Simulation summary

DFT (PBEsol) run on rhombohedral Na₂InYI₆ (space group R3) finished: softest optical mode frequency at q = 0 (negative if unstable) = 29.14 cm^-1, average high-frequency dielectric constant = 4.578, long-wavelength refractive index n∞ averaged over polarisation directions = 2.140
r²SCAN50 run on Ca3NBi (space group P63/mmc) finished: calculated minimum direct band gap = 2.921 eV
MACE-MPA-0+D3(BJ) (machine-learned potential) run on rhombohedral MgZn₃S₂Se₂ (space group R3m) finished: V/N = 21.9 A^3/atom
r²SCAN0 run on RbCdYBr6 (space group P312) finished: V/N = 37.9 A^3/atom
r²SCAN+rVV10 run on orthorhombic Sr₃SnO₄ (space group Amm2) finished: directionally averaged hole effective mass (harmonic mean) = 0.744 m₀
HSE06 hybrid DFT run on tetragonal YSc₂InN (space group P4/mmm), uniaxial [110] strain of +1.5%, laterally clamped finished: softest optical mode frequency at q = 0 (negative if unstable) = 111.9 cm^-1
DFT (PBEsol) run on Ti4ZnInN2 (space group P-6m2), -3% uniaxial strain along [1-100], other dimensions held (remark: without LO-TO splitting) finished: highest phonon wavenumber at q = 0 (without LO–TO splitting) = 653 cm^-1
HSE06 hybrid DFT run on tetragonal PtAu₂Zn (space group P4mm), lattice parameters set to NiAu₂Zn values finished: calculated band gap Eg = 0.00 eV